Computed values

## defect complex V_O + 2 H near the heterointerface of an amorphous HfO<sub>2</sub> film on amorphous SiO<sub>2</sub>, 2.7 Å into the a-HfO<sub>2</sub> from interface 1
r²SCAN results
remark: one site in one model; a metastable level in HSE06; the glass itself may hold the carrier; the same calculation in HSE06 missed its lab check
trap energy E<sub>T</sub> − E<sub>V</sub> for the +2/+1 transition, with respect to the a-HfO<sub>2</sub> valence band: 3.88 eV
trap energy E<sub>T</sub> − E<sub>V</sub> for the 0/-1 transition, with respect to the a-HfO<sub>2</sub> valence band: 4.29 eV
trap energy E<sub>T</sub> − E<sub>V</sub> for the -1/-2 transition, with respect to the a-HfO<sub>2</sub> valence band: 3.85 eV

## hexagonal La<sub>2</sub>O<sub>3</sub> [P-3m1], Y<sub>La</sub>, charge +1, spin 1/2, about C1 symmetry, nucleus: La with 7 O at 2.32 to 2.80 Å, 2.8 Å from the atom with the most spin
r²SCAN on HSE06 geometries results
remark: the isotropic part lacks core polarization
isotropic hyperfine constant a<sub>iso</sub> of ¹³⁹La: -18.4 MHz
anisotropic ¹³⁹La hyperfine coupling constant b (A∥ = a + 2b): 0.41 MHz

## aqueous cleavage of the Si-N bond of Si(OSi(OH)3)(OH)2-NHSiH3 (a cluster model of nitride with silica on it) by OH⁻ with N(CH3)4⁺, 3 additional explicit water molecules, 1 M preassociated etchant, associative pathway
r²SCAN-D4/SMD//B3LYP-D4 results
remark: this method missed its lab check; in ωB97M-V/SMD it lies below a neighboring minimum, so is no barrier from that side
relative Gibbs energy of TS3 (Si-N scission, 25 °C, separated reactants = 0): -7.5 kJ mol⁻¹

## gas-phase reaction Mo((CH3)3CN)2(N(CH3)2)2 + SiH3OH → Mo((CH3)3CN)2(N(CH3)2)(OSiH3) + HN(CH3)2, second reactant: a molecular model of a lone silanol, in its smallest model; surface modeled: silica
r²SCAN-D4//ωB97X-D3(BJ) results
remark: not checked against measurements
heat of reaction ΔH at 298 K: -45.4 kJ mol⁻¹

## the reaction CHCHCH* → CHCHC* + H* on Rh(100)
harmonic transition-state theory on optB88-vdW//rev-vdW-DF2 results
remark: the same calculation in rev-vdW-DF2 missed its lab check on barriers
log10 of the forward rate constant in s⁻¹ at 200 °C: 4.2
log10 of the forward rate constant in s⁻¹ at 300 °C: 5.8
log10 of the forward rate constant in s⁻¹ at 400 °C: 6.9
log10 k<sub>b</sub> (s⁻¹ per site, unit coverages) at 300 °C: 7.4

## O interstitial near the amorphous HfO<sub>2</sub>/amorphous InGaZnO<sub>4</sub> interface, 6.1 Å into the amorphous InGaZnO4 from interface 1, bonded to 1 In + 1 O + 1 Zn at charge 0, bonded to 3 Ga + 1 In at charge -2
HISS results
remark: one site in one model; a metastable level in HSE06; the glass itself may hold the carrier; the same calculation in HSE06 missed its lab check
trap energy E<sub>T</sub> − E<sub>V</sub> for the 0/-1 transition, with respect to the a-InGaZnO<sub>4</sub> valence band: 3.29 eV

## Ru [P6<sub>3</sub>/mmc], Br randomly substituted for Ru, 3.1 defects per 100 lattice sites
PBEsol results
ρ: 12.5 g/cm³
(V − V<sub>perfect</sub>)/V<sub>perfect</sub> at equal number of lattice sites (uncertainty ≥ 0.5 pp): 1.2 %

## cyclo[CH<sub>2</sub>CH<sub>2</sub>CH<sub>2</sub>CH<sub>2</sub>CHCH]* + * → cyclo[CH<sub>2</sub>CH<sub>2</sub>CH<sub>2</sub>CHCHCH]* + H* over Ir(100)
harmonic transition-state theory on rev-vdW-DF2 results
remark: this method missed its lab check on barriers
log10 of the forward rate constant in s⁻¹ at 200 °C: 11.0
log10 of the forward rate constant in s⁻¹ at 300 °C: 11.3
log10 of the forward rate constant in s⁻¹ at 400 °C: 11.5
log10 k<sub>b</sub> (s⁻¹ per site, unit coverages) at 300 °C: 5.6
base-10 logarithm of the reactive sticking coefficient at 300 °C: 0.0

## SiH(CH3)3 adsorbed on Mo(110) precovered with 5.3 Br per nm², 1.12 nm² cell
rev-vdW-DF2 results
remark: this method missed its lab check on clean surfaces; the layer rearranges into a higher form than its reference, and a lower one may exist
adsorption energy (negative values indicate binding): -0.45 eV

## (Mg, Sn) co-doped layered hexagonal GaN with 12.5% Mg and 12.5% Sn on the cation sites, layers held flat, fully relaxed, single Ga<sub>36</sub>Mg<sub>6</sub>Sn<sub>6</sub>N<sub>48</sub> SQS
PBEsol results
remark: not checked against measurements
a-axis lattice constant: 3.387 Å
lattice constant c: 4.687 Å

## amorphous phase of In-Ga-Zn-O with 2:1:1 cation stoichiometry, In atom (bonded to 6 O; 3.69 Å from the defect) at an O vacancy (charge 0; the missing O was bonded to 1 In, 2 Ga and 1 Zn; nearest metals Ga at 1.6 Å, Ga at 1.6 Å, In at 2.2 Å, Zn at 2.4 Å and In at 3.7 Å)
r²SCAN results
remark: such values missed their lab check, which had only other elements; a learned potential made the glass
¹¹⁵In quadrupole coupling C_Q (eQV_zz/h): -215 MHz
η (EFG): 0.75

## gaseous Cu(OAc), name: (acetato)copper
binary-encounter-Bethe (BEB) theory on G0W0 levels//ωB97X-D3(BJ) results
remark: not checked against measurements
total electron impact ionisation cross-section at 70 eV: 11.6 Å²
total electron impact ionisation cross-section at 100 eV: 12.0 Å²
total electron impact ionisation cross-section at 200 eV: 10.8 Å²
total electron impact ionisation cross-section at 500 eV: 7.20 Å²
total electron impact ionisation cross-section at 1000 eV: 4.64 Å²

## amorphous Si<sub>3</sub>N<sub>4</sub> bearing fluorine and NH in a rearranged geometry, one impact of a neutral 25 eV H atom, 0° incidence (along the normal), aimed 0.1 Å from the top Si atom, passing an F 0.6 Å above the top at 0.69 Å and an Si 0.8 Å below the top at 0.10 Å, slab temperature 0 K, depths from the uppermost host atom, positive into the slab
r²SCAN molecular dynamics results
remark: one trajectory, not a mean; a learned potential made the glass
lattice kinetic energy of the slab at time 0.1 fs: 0.00 eV
lattice kinetic energy of the slab at time 1 fs: 0.00 eV
lattice kinetic energy of the slab at time 2 fs: 0.00 eV
lattice kinetic energy of the slab at time 2.9 fs: 0.00 eV
lattice kinetic energy of the slab at time 3.9 fs: 0.04 eV
lattice kinetic energy of the slab at time 4.9 fs: 0.29 eV

## polar orthorhombic (Pca21) ZrO<sub>2</sub> with Al on 3.12% of the cation sites and V on 3.12% of the cation sites, fully relaxed, single Zr<sub>30</sub>AlVO<sub>64</sub> SQS
PBEsol results
mean static relative permittivity at constant strain: 30.5
κ along the long axis a (static, fixed strain): 26.5
static dielectric constant along b at fixed strain: 32.3
low-frequency dielectric constant along [001], the polar axis, at constant strain: 32.8

## α-Al<sub>2</sub>O<sub>3</sub>, Y<sub>Al</sub>–C<sub>Al</sub> center, charge 0, spin 1/2, about C1 symmetry, nucleus: O with 4 Al at 1.84 to 1.97 Å, 2.54 Å from the atom with the most spin
r²SCAN on HSE06 geometries results
remark: in a test radical the isotropic part was over 25% off the all-electron value
isotropic hyperfine interaction with the oxygen-17 nucleus: -7.41 MHz
A<sub>dip</sub>(¹⁷O) (A∥ = A<sub>iso</sub> + 2A_dip): -3.04 MHz

## bare bixbyite Y2O3(111), recoil ejection of O from the surface, oxygen at the very top of the slab, attached through 3 O–Y bonds, recoiling perpendicularly outward, 0 K, 1.94 nm² cell
r²SCAN molecular dynamics results
remark: not checked against measurements; from the kinematics of one elastic head-on hit from behind, so not a sputtering threshold
min. He ion impact energy for threshold recoil: 15.4 eV
min. Ne ion impact energy for threshold recoil: 10.0 eV
min. Ar ion impact energy for threshold recoil: 12.1 eV
min. Kr ion impact energy for threshold recoil: 18.4 eV
min. Xe ion impact energy for threshold recoil: 25.5 eV
threshold incident electron energy E<sub>th</sub> for knock-on ejection: 67.6 keV

## wurtzite AlN [P63mc], interstitial N next to interstitial N, charge -1, spin 1/2, about C1 symmetry, nucleus: Al with 4 N at 1.80 to 1.86 Å, 2.58 Å from the atom with the most spin
r²SCAN on HSE06 geometries results
aluminum-27 nuclear quadrupole coupling eQV_zz/h: 5.45 MHz
net spin within the atom's Voronoi cell: 0.013 electrons

## hexagonal 2H-WS<sub>2</sub> (P63/mmc) with W sites 3.12% occupied by V (5.7×10²⁰ dopants/cm³), bulk layered compound, periodic impurities in the neutral charge state, lattice vectors from r2SCAN+rVV10 before doping, SOC off
r²SCAN on r²SCAN+rVV10 geometries results
remark: the same calculation in HSE06 missed its lab check
c-axis optical effective mass of the pure host with the Fermi level rigidly shifted to give the same hole density: 0.928 m₀
rigid-band in-plane (⊥ c) optical effective mass of the undoped host at the same hole density: 0.704 m₀

## amorphous In-Zn oxide (In:Zn = 5:1), O atom (bonded to 3 In and 1 Zn; 2.59 Å from the defect) at an O vacancy (charge 0; the missing O was bonded to 2 In and 1 Zn; nearest metals Zn at 1.7 Å, In at 2.1 Å, In at 2.5 Å, Zn at 2.7 Å and In at 3.0 Å)
r²SCAN results
remark: not checked against measurements; a learned potential made the glass; it may ionize in a larger cell; with the core hole its sign may differ
initial-state O 1s core-level binding energy shift relative to the O average in the defect-free film: 0.59 eV
O 1s binding energy shift without final-state effects, relative to the same atom in the absence of the defect: 0.36 eV

## gaseous KC3H9OSi in the saturated vapor over solid K4(OSiMe3)4, molecular crystal, space group F-43c, Z = 2 in the primitive cell
r²SCAN-D4//rev-vdW-DF2 results
remark: the same calculation in rev-vdW-DF2 missed its lab check on differences between like compounds; melting and decomposition are ignored; this method overstates metal-organics' vapor pressures, on average over tenfold
mole fraction at T(P<sub>vap</sub> = 1 Torr): 9.9e-08

## gaseous SbCl2(SMe2), name: dichloro(dimethyl sulfide)antimony
ωB97M-V//ωB97X-D3(BJ) results
remark: not checked against measurements; a ground state's spin is unsure
adiabatic electron affinity EA_ad (anion fragments into a weakly bound complex): 1.91 eV

## an O vacancy in amorphous In-Si oxide (In:Si = 5:1), mean over sites, Fermi level at the conduction band minimum, against ½O2
DD-PBE0 results
remark: a learned potential made the glass; not checked against measurements
ΔE<sub>f</sub> (charge +2): 3.51 eV

## amorphous In-Ga mixed oxide with a molar In-to-Ga ratio of 1:2, Ga atom (bonded to 5 O; 2.96 Å from the defect) at interstitial H (charge -1; as a hydroxyl; nearest metals Ga at 2.4 Å, Ga at 2.6 Å, In at 2.7 Å, Ga at 2.9 Å and In at 2.9 Å)
LAK on r²SCAN geometries results
remark: such values missed their lab check; a learned potential made the glass; metals trap two of the electrons, and in HSE06 such forms are almost never as stable as charge +1; includes a lasting rearrangement of the glass
⁷¹Ga C_Q: 15.2 MHz

## thermal-mode ALD of Ti<sub>5</sub>Si<sub>3</sub>, step 1 Ti(CH<sub>3</sub>)Cl<sub>3</sub>, step 2 SiHCl<sub>3</sub>, step 3 H<sub>2</sub>, on the Ti<sub>5</sub>Si<sub>3</sub>(0001) growth surface with both Si and Ti in the terminating layer, doses: 10 Pa for 2 s then 100 Pa for 10 s then 100 Pa for 10 s, with 5 s purges
a mean-field microkinetic model on RPBE//rev-vdW-DF2 (worse than guessing on published processes) results
remark: this model missed its lab check; growth from the precursor alone may be false; the model has no sink for the precursor's carbon, so any that stays limits growth; some by-products' volatility is assumed; saturation is unsure, as dense layers rebuild the surface; etching, with solid C favoured; that may be false, as this functional puts deposition too far uphill; the amount may depend on the film's assumed reach
net Si GPC at 400 °C: -5.6 atoms/nm²
net Ti GPC at 400 °C: -9.4 atoms/nm²

## hexagonal close-packed Ti, V<sub>Ti</sub>-mediated Ni<sub>Ti</sub> diffusion, path: the lowest for long-range travel within one plane
r²SCAN results
remark: a rival form or path lies close; the same calculation in PBEsol missed its lab check
lowest principal component of the activation elastic dipole tensor, transition state minus the orientation average of the ground state (positive if the crystal expands): -1.7 eV
middle eigenvalue of ΔP = P<sub>saddle</sub> − ⟨P<sub>ground</sub> state⟩, with ⟨ ⟩ the average over orientations (positive for lattice expansion): 0.3 eV
max. principal value of the migration dipole tensor, transition state minus orientational average of the ground state (> 0 for expansion): 3.9 eV

## the reaction CH2CHCH2* → CH2CHCH* + H* on Al/Cu-terminated θ-CuAl2(101)
harmonic transition-state theory on r²SCAN+rVV10//rev-vdW-DF2 results
remark: the same calculation in rev-vdW-DF2 missed its lab check on barriers
log10 k<sub>b</sub> (s⁻¹ per site, unit coverages) at 300 °C: 4.6

## gaseous PtCl2(tmeda), name: dichloro(tetramethylethylenediamine)platinum
ωB97X-D3(BJ) results
distance from central Pt to ligand Cl: 2.283 Å
distance from central Pt to ligand N: 2.105 Å
θ(Cl–Pt–Cl): 92 °
minimum bond angle θ(Cl–Pt–N): 91 °
widest Cl–Pt–N angle: 176 °
θ(N–Pt–N): 86 °

## melt-quenched amorphous InGaZnO<sub>4</sub> (quench rate 3 K/ps), O atom (neighbours Ga at 1.87 Å (which has 5 O), Ga at 1.89 Å (4 O), Zn at 2.00 Å (4 O), In at 2.24 Å (6 O)), pristine, quenched model 8, 1 eV broadening, energies calibrated against the measured ZnO peak
r²SCAN with half a core hole results
remark: such values missed their lab check; a learned potential made the glass
oxygen K-edge photoabsorption onset (defined by σ reaching 0.25 Mb): 533.08 eV
center of gravity of the O K-edge absorption from 528 to 548 eV: 539.34 eV
energy position of peak 1 of 3 in the O K-edge X-ray absorption near-edge structure: 535.2 eV
position of the 2nd of 3 oxygen K-edge absorption peaks: 537.9 eV
O K-edge XANES peak position (peak 3 of 3): 543.8 eV

## amorphous In-Ga-Zn oxide (In:Ga:Zn = 3:2:1), O atom (bonded to 2 In and 1 Ga; 3.23 Å from the defect) at an O vacancy (charge +2; the missing O was bonded to 1 In, 1 Ga and 2 Zn; nearest metals In at 2.2 Å, Zn at 2.3 Å, Ga at 2.5 Å, Zn at 2.6 Å and In at 3.6 Å)
r²SCAN results
remark: not checked against measurements; a learned potential made the glass; includes a lasting rearrangement of the glass; without the cell's charged background, about 0.2 eV higher per unit of positive charge; with the core hole its sign may differ
initial-state O 1s core-level binding energy shift relative to the O average in the defect-free film: 0.50 eV
O 1s binding energy shift without final-state effects, relative to the same atom in the absence of the defect: 0.17 eV

## initially bare cubic TaN(100), then modified (added O: 5.2 per nm²), recoil ejection of N from the surface, kick along the outward normal to the N atom, which has 3 N-Ta bonds to the surface and lies 0.81 Å below the highest atom, 0.77 nm² cell at 0 K
r²SCAN results
mean d_N-Ta to the surface prior to the kick: 2.02 Å
Bader effective charge of the struck nitrogen atom before momentum transfer: -1.50 e
mean Bader charge ⟨q_Ta⟩ of its bonding partners before the recoil: 1.84 e

## product complex of the gas-phase ligand exchange W((CH3)3CN)2(N(CH3)2)2 + AlH3 → WH((CH3)3CN)2(N(CH3)2) + AlH2(N(CH3)2), singlet spin state
PBE0-D3(BJ)//ωB97X-D3(BJ) results
remark: not checked against measurements
ΔH(298 K) relative to separated reactants: -196.3 kJ mol⁻¹

## amorphous phase of La<sub>2</sub>Si<sub>2</sub>O<sub>7</sub>, one Ar atom, at one cell's bottleneck, in a ring of 4 La, 1 Si and 5 O atoms, centred 1.68 Å from the nearest atom of the undisturbed glass, closest contact Ar to O 2.60 Å
r²SCAN+rVV10 results
remark: not checked against measurements; a learned potential made the glass; bonds of the glass change; one of the path's saddles is unconfirmed, so the barrier may be too low
E<sub>a</sub> for permeation (highest transition state on the easiest route through the glass vs. the free gas): 2.38 eV
migration barrier from the lowest-energy site to the highest saddle point on the most favorable path through the glass: 1.84 eV
ZPE correction to the permeation barrier: 0.03 eV